First-principles data

According to PET-OMAD-S (machine-learned potential), a neutral Bi-on-Rh antisite defect (BiRh) in Ti$_{4}$RhBi$_{2}$ (#15) (relative to the pure elements, supercell of 28 atoms) has a formation energy of 2.08 eV. According to PBEsol, a neutral Co-on-Ge antisite in Co2GeO4 (Fd-3m) (28-atom cell, from the pure elements) has a formation energy of 2.09 eV. At the HSE06 level, a neutral missing Bi atom (VBi) in In$_{2}$BiSbTe$_{4}$ (#10) (relative to the pure elements, supercell of 32 atoms) (remark: doubtful: it includes the strain energy of another functional's geometry) shows a formation energy of 0.55 eV. According to HSE06, a neutral S vacancy (4-fold site) in HfMnInS3 (Cmcm) (36-atom cell, from the pure elements) (remark: not the ground state; doubtful: it includes the strain energy of another functional's geometry) has a formation energy of 3.84 eV. At the PET-MAD-S 1.6 (machine-learned potential) level, a neutral missing La atom (VLa) (14-fold site) in La$_{3}$Pd (#63) (supercell size: 24 atoms, chemical potential limit: Pd-rich) shows a formation energy of 1.08 eV. According to HSE06, a neutral Pd-on-Hf antisite defect (PdHf) in HfPdNiAl (#186) (relative to the pure elements, supercell of 32 atoms) (remark: doubtful: it includes the strain energy of another functional's geometry) has a formation energy of 1.90 eV. At the LDA level, the neutral O self-interstitial (O$_{\mathrm{i}}$) in PbC$_{4}$O$_{4}$ (#141) (relative to the pure elements, supercell of 36 atoms) (remark: doubtful: it includes the strain energy of another functional's geometry) shows a formation energy of 2.28 eV. According to PBEsol, a neutral Zn vacancy in Cd3ZnSeTe3 (Pm) (32-atom cell, from the pure elements) has a formation energy of 2.50 eV. According to HSE06, a neutral Sc-on-Cu antisite defect (ScCu) in ScHfCuGa (#216) (relative to the pure elements, supercell of 32 atoms) (remark: doubtful: it includes the strain energy of another functional's geometry) has a formation energy of 0.96 eV. At the r2SCAN level, a neutral I-on-Mg antisite defect (IMg) (site 1 of 2) in Mg$_{2}$AgO$_{6}$I (#146) (relative to the pure elements, supercell of 40 atoms) shows a formation energy of 8.51 eV. According to r²SCAN+SOC, a neutral Ru-on-Pt antisite defect (RuPt) in Ru$_{5}$Pt (#189) (supercell size: 36 atoms, chemical potential limit: Ru-rich) has a formation energy of -0.16 eV. At the PBEsol level, a neutral missing Nb atom (VNb) (8-fold site) in Nb$_{3}$Ru$_{4}$Cu (#139) (relative to the pure elements, supercell of 32 atoms) shows a formation energy of 3.29 eV. According to r2SCAN, a neutral Mg vacancy in Mg3Rh3Ge (R-3m) (28-atom cell, from the pure elements) has a formation energy of 2.47 eV. At the vdW-DF-C09 level, a neutral missing W atom (Va$_{\mathrm{W}}$) (site 3 of 3) in VWN$_{2}$ (#156) (relative to the pure elements, supercell of 48 atoms) (remark: doubtful: it includes the strain energy of another functional's geometry) shows a formation energy of -0.57 eV. According to LDA, a neutral H interstitial (H$_{\mathrm{i}}$) in ScCoP (#62) (relative to the pure elements, supercell of 24 atoms) (remark: doubtful: it includes the strain energy of another functional's geometry) has a formation energy of -0.26 eV. According to MACE-MPA-0 (machine-learned potential), a neutral N vacancy in LiSr4B3N6 (Im-3m) (28-atom cell, from the pure elements) has a formation energy of 3.32 eV. At the r2SCAN level, a neutral missing Mg atom (VMg) in BaMg$_{2}$P$_{2}$ (#139) (relative to the pure elements, supercell of 45 atoms) shows a formation energy of 3.44 eV. At the PET-OMat-S (machine-learned potential) level, a neutral Pd-on-Y antisite defect (PdY) in Mg$_{3}$Y$_{3}$PdCuAl (#143) (relative to the pure elements, supercell of 27 atoms) shows a formation energy of 0.45 eV. According to mBEEF, a neutral missing Ag atom (VAg) in Ca$_{3}$Pd$_{2}$Ag (#123) (relative to the pure elements, supercell of 24 atoms) (remark: doubtful: it includes the strain energy of another functional's geometry) has a formation energy of 0.72 eV. According to r2SCAN, a neutral Mo-on-Ti antisite defect (MoTi) in TiMo$_{2}$TaSi$_{4}$ (#25) (relative to the pure elements, supercell of 32 atoms) has a formation energy of 1.05 eV. At the PBEsol level, a neutral As-on-Pd antisite defect (AsPd) (12-fold site) in MgPd$_{7}$As$_{2}$Te$_{2}$ (#139) (relative to the pure elements, supercell of 24 atoms) shows a formation energy of 0.41 eV. At the r²SCAN+SOC level, the neutral C self-interstitial (C$_{\mathrm{i}}$) in HfZrCSb (#164) (relative to the pure elements, supercell of 32 atoms) (remark: doubtful: it includes the strain energy of another functional's geometry) shows a formation energy of 1.96 eV. At the PET-OMAD-S (machine-learned potential) level, a neutral missing Ir atom (VIr) (next to 4 Ir and 6 Zn) in SrIr$_{5}$Zn$_{7}$ (#5) (relative to the pure elements, supercell of 26 atoms) shows a formation energy of 1.23 eV. At the r2SCAN level, a neutral missing S atom (VS) (next to 2 La, 1 Na and 3 Sr) in NaSr$_{2}$LaS$_{4}$ (#10) (relative to the pure elements, supercell of 32 atoms) shows a formation energy of 5.36 eV.